DFT results

r2SCAN+rVV10 gives rhombohedral As16Pd5Pt3 (space group R-3) a formation energy of -0.45 eV/atom.
r²SCAN predicts that orthorhombic GdS3Sc (space group Pnma) has a bulk modulus of 76 GPa.
r2SCAN+rVV10 gives a (021)-oriented surface of orthorhombic Ca2GePd2 (space group Cmce) a surface energy of 1.09 J/m2.
r²SCAN predicts that a (101)-oriented surface of orthorhombic Co8Cu3Si8Ti3V5 (space group Pmm2) (non-spin-polarized) has a surface energy of 2.20 J/m2.
HSE predicts that orthorhombic InO10Tl3Zr2 (space group Pmn21) has a calculated least direct gap of 1.87 eV and a calculated band gap with spin-orbit coupling of 1.86 eV.
the study of a defect (r2SCAN+rVV10, against HSE06's band edges) predicts that a H interstitial in orthorhombic AlCdSbTe (space group Pmn21) has a defect's formation energy in mid-gap, under the growth that favours it of 1.78 eV.
r2SCAN+rVV10 gives a (103)-oriented surface of orthorhombic BiLiSr4Te3 (space group Pmmn) a surface energy of 0.62 J/m2.
band alignment in G0W0 (on r2SCAN's bands) predicts that the (102) surface of BeCO3 (space group P4122) has an ionisation energy by G0W0 at the most stable face of 11.19 eV and an electron affinity by G0W0 at the most stable face of 1.00 eV.
RPBE predicts that trigonal GaGe2Ni6Sb (space group P3m1) (remark: +0.05 eV on another face) has an adsorption energy of H by RPBE of -0.51 eV.
r²SCAN gives a (011)-oriented surface of orthorhombic B2MgRu (space group Pnma) a surface energy of 1.99 J/m2.
r²SCAN predicts that a (10-10)-oriented surface of hexagonal lithium iron(III) oxide (LiFeO2) (space group P63mc) has a work function of 4.65 eV.
r²SCAN gives a (132)-oriented surface of orthorhombic Mg5Pd6Si (space group Cmmm) a surface energy of 1.14 J/m2.
r²SCAN gives rhombohedral As2Au2Ca2Tb (space group R-3m) a volume of 25.8 Å³/atom.
r2SCAN+rVV10 predicts that tetragonal Bi2La4O (space group I4/mmm) has a net magnetic moment of 0.00 μB/atom.
HSE predicts that monoclinic AlBr6Cl2Pa (space group Pm) has a calculated least direct gap of 3.10 eV.
r²SCAN gives Al3GeSe2 (space group P3m1) a volume of 24.9 Å³/atom.
r²SCAN gives a neutral Fe vacancy in tetragonal Fe2Pt4Si (space group P4/mmm) (Fe-rich regime) a formation energy of 1.30 eV.
r2SCAN+rVV10 predicts that Sn4Se7 (space group R-3) has a bulk modulus of 33 GPa.
r²SCAN gives cubic silicon ditelluride (SiTe2) (space group I-43m) a net magnetic moment of 0.00 μB/atom.
DFT-LDA predicts that TaBe2C2 (space group P-3m1) (compare: mixture) has a volume in LDA of 8.26 Å³ per atom and a formation energy in LDA of -0.401 eV per atom.
r²SCAN predicts that the (11-24) surface of LaRuInH2 (space group P63/mmc) has a surface energy of 0.99 J/m2.
r2SCAN+U+rVV10 predicts that trigonal Co2H3O7Re (space group P-3) (remark: the magnetic order is undecided) has a largest atomic moment of 2.65 μB, a magnetisation of 0.44 T and a lead of parallel spins over the best other order of -1 meV per magnetic atom.
r²SCAN gives rhombohedral AlCrO3 (space group R3c) a shear modulus of 141 GPa and a Young's modulus of 354 GPa.
r²SCAN gives hexagonal CHf2N (space group P63/mmc) a density of 12.91 g/cm³, an energy above competing phases of 178 meV/atom, a cohesive energy of 7.67 eV/atom and a states at Fermi level of 0.26 per eV per atom.